Q: What does DD-r2SCAN give for the B(Si)-Niᵢ complex in Si (in its lowest form at each charge)?
A: The lowest of the three principal elastic dipole components, charge -1, Fermi level pinned to the VBM (positive = lattice dilation) is -9.4 eV, the second-largest principal value of the elastic dipole tensor Pij at q = -1 with the Fermi level at the valence band edge (positive sign for expansion) is -9.4 eV and the P1 in the -1 charge state for EF = Ev (elastic dipole principal values ordered P1 ≥ P2 ≥ P3, positive for dilatation of the crystal) is -8.5 eV.

Q: What does DD-r2SCAN give for the F(O)-Ti(Hf) complex in ferroelectric orthorhombic HfO₂ (in its lowest form at each charge) (remark: the supercell may bias an open shell's anisotropy; not checked against measurements)?
A: The lowest of the three principal elastic dipole components, charge -1, Fermi level pinned to the VBM (positive = lattice dilation) is 0.9 eV, the second-largest principal value of the elastic dipole tensor Pij at q = -1 with the Fermi level at the valence band edge (positive sign for expansion) is 4.2 eV and the P1 in the -1 charge state for EF = Ev (elastic dipole principal values ordered P1 ≥ P2 ≥ P3, positive for dilatation of the crystal) is 8.3 eV.

Task: estimate the HSE06 result for the B(Si)-B(Si) complex in 4H-SiC [P6₃mc] (in its lowest form at each charge) (remark: not checked against measurements).
Answer: lowest of the three principal elastic dipole components, charge -1, Fermi level pinned to the VBM (positive = lattice dilation) -18.7 eV, second-largest principal value of the elastic dipole tensor Pij at q = -1 with the Fermi level at the valence band edge (positive sign for expansion) -15.9 eV and P1 in the -1 charge state for EF = Ev (elastic dipole principal values ordered P1 ≥ P2 ≥ P3, positive for dilatation of the crystal) -9.9 eV

Q: What does HSE06 give for Coᵢ in AlN (in the lowest form on its migration path) (remark: the supercell may bias an open shell's anisotropy; not checked against measurements)?
A: The lowest of the three principal elastic dipole components, charge +1, Fermi level pinned to the VBM (positive = lattice dilation) is 9.8 eV, the second-largest principal value of the elastic dipole tensor Pij at q = +1 with the Fermi level at the valence band edge (positive sign for expansion) is 9.8 eV and the P1 in the +1 charge state for EF = Ev (elastic dipole principal values ordered P1 ≥ P2 ≥ P3, positive for dilatation of the crystal) is 12.6 eV.